[harmonic transition-state theory on rev-vdW-DF2] NH2N(ads) → NH2(ads) + N(ads) on the Rh(100) surface (remark: this method missed its lab check on barriers): log10 of the forward rate constant in s⁻¹ (200 °C) = 5.5, log10 of the forward rate constant in s⁻¹ (300 °C) = 6.7, log10 of the forward rate constant in s⁻¹ (400 °C) = 7.5, log10 of the backward rate constant in s⁻¹ (300 °C, per site at unit coverages) = -5.2
[harmonic transition-state theory on optB88-vdW//rev-vdW-DF2] the reaction Ir(C2H4)2(Cp)* → Ir(C2H4)(Cp)* + C2H4* on Ir(211) precovered with 4.4 CO per nm², 1.82 nm² cell (remark: the same calculation in rev-vdW-DF2 missed its lab check on clean surfaces' barriers; an adsorbate's ring lies on the surface, and has nearly left its metal; the barrier may be far too high, as the path may not begin at the reactant's lowest pose): log10 of the forward rate constant in s⁻¹ (200 °C) = 1.0, log10 of the forward rate constant in s⁻¹ (300 °C) = 2.9, log10 of the forward rate constant in s⁻¹ (400 °C) = 4.2, log10 of the backward rate constant in s⁻¹ (300 °C, per site at unit coverages) = -5.9
[harmonic transition-state theory on RPBE//rev-vdW-DF2] reaction Ru(chd)(CO)3* → Ru(CO)3* + chd* on Ru(10-15) precovered with 5.9 CO per nm², 1.69 nm² cell, chd: 1,3-cyclohexadiene (remark: the barrier may be far too high, as the path may not begin at the reactant's lowest pose; may be too fast, as any rise to the separated fragments isn't counted; DFT didn't follow the whole path): log10 of the forward rate constant in s⁻¹ (200 °C) = -7.0, log10 of the forward rate constant in s⁻¹ (300 °C) = -3.2, log10 of the forward rate constant in s⁻¹ (400 °C) = -0.6